DFT results

Within r²SCAN, Mg2PdSn [Pmmn] is found to have a colour CIELAB (L*) of 86, a colour CIELAB (a*) of -1, a colour CIELAB (b*) of 3 and a colour CIELAB (C*) of 3.

CaF4Mn [C2/c] was studied in r2SCAN+U, where its electron density of states mass equals 0.35 m_e, its effective density of conduction states at 300 K equals 5.2e+18 per cm³, its distance to the next conduction band of its spin equals 2.72 eV, its distance to the conduction bottom of the other spin equals 0.70 eV, its hole mass equals 7.0 m_e and its hole density of states mass equals 6.8 m_e.

RuW3 [Pm-3n] was studied in r²SCAN, where its nearest neighbours (W–W) equals 2.49 Å and its nearest neighbours (W–Ru) equals 2.78 Å.

CaCu3Ni2 [P6/mmm] was studied in r²SCAN, where its volume equals 14 Å³ per atom.

GaIrRuV [F-43m] was studied in r²SCAN, where its electrons per atom (filled shells, V 3d) equals 3.7, its band centre from the Fermi level (filled shells, V 3d) equals -2.70 eV, its electrons per atom (filled shells, Ru 4d) equals 7.4, its band centre from the Fermi level (filled shells, Ru 4d) equals -3.15 eV, its electrons per atom (filled shells, Ir 5d) equals 8.0 and its band centre from the Fermi level (filled shells, Ir 5d) equals -3.99 eV.

InPt9Sc2 [P4/mmm] was studied in r²SCAN, where its shear modulus equals 86.5 GPa, its Young's modulus equals 229 GPa, its Poisson ratio equals 0.33, its density equals 17.1 g/cm³, its hydrostatic bulk modulus equals 219 GPa and its universal anisotropy index equals 0.23.

Within r2SCAN+SOC, B7FeY3 [Cmcm] is found to have an orbital moments (spins along c, Fe) of 0.004 μB and an orbital moments (spins along b, Fe) of 0.004 μB.

AmInIr [P-62m] was studied in r²SCAN, where its mean Bader charge (Am) equals 1.21 e, its mean Bader charge (Ir) equals -1.52 e and its mean Bader charge (In) equals 0.31 e.

FeO6Pb2Zn [R3] was studied in r2SCAN+U, where its states at Fermi level with spin-orbit coupling equals 0.08 per eV per atom.

SrYb2O4 [Pnma] was studied in r²SCAN, where its nearest neighbours (Yb–O) equals 2.18 Å and its nearest neighbours (Sr–O) equals 2.59 Å.

Within r2SCAN+rVV10, Cs5CuO2Se [P4/mmm] is found to have a quadrupole coupling size (O) of 3.57 MHz, a highest NQR line (O) of 1.07 MHz, a field gradient Vzz (Se) of -1.15 ×10²¹ V/m² and a field gradient's asymmetry (Se) of 0.00.

Mg3NiSi3 [C2/m] was studied in r²SCAN, where its unscreened plasma energy of free electrons equals 4.41 eV, its least unscreened plasma energy over polarisations equals 3.48 eV, its lowest plasmon equals 16.08 eV, its sunlight absorbed by an opaque piece equals 47 %, its daylight through a 10 nm film equals 24 % and its width of hyperbolic range equals 0.00 eV.

Ni3Zn [Cmmm] was studied in r²SCAN, where its magnetisation equals 0.37 T and its spin polarisation at Fermi level equals -56 %.

Within r2SCAN+rVV10, Ca2MgBi2 [P21/c] is found to have an electrons per atom (filled shells, Bi 6s) of 1.8, a band centre from the valence band top (filled shells, Bi 6s) of -10.57 eV, an electrons per atom (filled shells, Bi 6p) of 4.9 and a band centre from the valence band top (filled shells, Bi 6p) of -1.96 eV.

CoNi2Sb [P4/mmm] was studied in r²SCAN, where its shear modulus equals 86.6 GPa, its Young's modulus equals 224 GPa, its Poisson ratio equals 0.29, its density equals 9.74 g/cm³, its hydrostatic bulk modulus equals 179 GPa and its universal anisotropy index equals 0.16.

Within r2SCAN+rVV10 shifted to the HSE06 gap, Br6CdRb2Tl2 [C2/m] is found to have an onset of direct absorption at 1 per μm of 4.06 eV, a calculated onset above band gap of 0.29 eV, an onset of direct absorption at 10 per μm of 4.32 eV, a direct absorption at 589 nm of 0.00 per μm and an efficiency of an ideal solar cell 0.5 μm thick by direct absorption of 0.0 %.

Within r²SCAN, DyZn12 [I4/mmm] is found to have a states at the Fermi level per eV per atom of its element (Dy 5d) of 0.51 and a states at the Fermi level per eV per atom of its element (Zn 3d) of 0.005.

Ba5Si3 [P4/ncc] was studied in r²SCAN, where its resistivity times mean free path along worst axis equals 242 ×10⁻¹⁶ Ω m² and its spin polarisation of current equals 33 %.

ErTmAg2S4 [P2/m] was studied in r2SCAN+rVV10 shifted to the HSE06 gap (remark: 4f levels left out), where its onset of direct absorption at 1 per μm equals 3.44 eV, its calculated onset above band gap equals 0.41 eV, its onset of direct absorption at 10 per μm equals 3.62 eV, its direct absorption at 589 nm equals 0.00 per μm and its efficiency of an ideal solar cell 0.5 μm thick by direct absorption equals 1.6 %.

Within r2SCAN+rVV10, Cu3Mg(OH)6Cl2 [P-3m1] is found to have an electron mass (in the ab plane) of 3.4 m_e and an electron mass (along c) of 46 m_e.

AlB2CoFe [Amm2] was studied in r²SCAN, where its unscreened plasma energy of free electrons equals 3.61 eV, its least unscreened plasma energy over polarisations equals 2.44 eV, its lowest plasmon equals 23.27 eV, its sunlight absorbed by an opaque piece equals 53 %, its daylight through a 10 nm film equals 33 % and its width of hyperbolic range equals 0.00 eV.

Within r2SCAN+rVV10, La6MgTe8 [Fm-3m] is found to have an absorption of a small sphere in water (400 to 700 nm) of 5.7 μm²/μm³ and an absorption of a small sphere in water (700 to 1350 nm) of 18 μm²/μm³.

Within r²SCAN, N5Nb5O14Sr10 [C2/m] is found to have a magnetisation of 0.023 T and a spin polarisation at Fermi level of -7 %.

CuPt2Ti [I4/mmm] was studied in r²SCAN, where its elastic constant (C11) equals 303 GPa, its elastic constant (C12) equals 192 GPa, its elastic constant (C13) equals 186 GPa, its elastic constant (C33) equals 312 GPa, its elastic constant (C44) equals 117 GPa and its elastic constant (C66) equals 159 GPa.

Within r²SCAN, Rh3Sb2Sc [C2/m] is found to have an electrons per atom (filled shells, Sc 3d) of 1.8, a band centre from the Fermi level (filled shells, Sc 3d) of -2.41 eV, an electrons per atom (filled shells, Rh 4d) of 8.5, a band centre from the Fermi level (filled shells, Rh 4d) of -2.71 eV, an electrons per atom (filled shells, Sb 5s) of 1.5 and a band centre from the Fermi level (filled shells, Sb 5s) of -10.65 eV.

Ho5Pt3 [P6_3/mcm] was studied in r²SCAN, where its mean Bader charge (Ho) equals 1.35 e and its mean Bader charge (Pt) equals -2.21 e.

CuFr2O2 [I4/mmm] was studied in HSE06, where its calculated gap of one spin equals 3.94 eV.

Within r2SCAN+rVV10 shifted to the HSE06 gap, Cl4I2K2Ti [I4/mmm] is found to have a calculated onset above band gap of 0.02 eV, an onset of direct absorption at 10 per μm of 2.68 eV, a direct absorption at 589 nm of 0.00 per μm and an efficiency of an ideal solar cell 0.5 μm thick by direct absorption of 12.6 %.

Mg4Rh2CuAu [R-3m] was studied in r²SCAN, where its wavelength (dip in reflectance) equals 500 nm and its reflectance (dip in reflectance) equals 50 %.

Within r2SCAN+U, Ag2Co2F7 [I41/amd] is found to have a shear modulus of 30.7 GPa, a Young's modulus of 83.0 GPa, a Poisson ratio of 0.35, a density of 5.45 g/cm³, a hydrostatic bulk modulus of 93.4 GPa and a universal anisotropy index of 0.17.

La2Pd4CuZn3 [P-4m2] was studied in r²SCAN, where its permittivity at 633 nm (ε1) equals -4.9 and its permittivity at 633 nm (ε2) equals 13.

PtCu3 [I4/mmm] was studied in r²SCAN, where its colour CIELAB (L*) equals 83, its colour CIELAB (a*) equals 0.00, its colour CIELAB (b*) equals 5 and its colour CIELAB (C*) equals 5.